Compound & Space group & System & Functional & Total magnetization of the cell [Bohr magnetons] & Highest spin moment of any atom [Bohr magnetons] \\
\hline
La3TiAl2O9 & Cmmm & neutral Al vacancy, 30-atom cell & HSEsol & 1 & 0.640 \\
InGa2Al4N7 & R3m & neutral N vacancy (site 4 of 7), 42-atom cell & r2SCAN+D3(BJ)-ATM & 1 & 0.071 \\
LiMnO5P & P-1, triclinic & neutral Mn vacancy (VMn) (site 2 of 2), 32-atom supercell & DFT-PBEsol & 1 & 2.270 \\
Ba4B2N4O & Cmce & Ge substituting for B, 1 in 8 & optPBE-vdW & 1 & 0.203 \\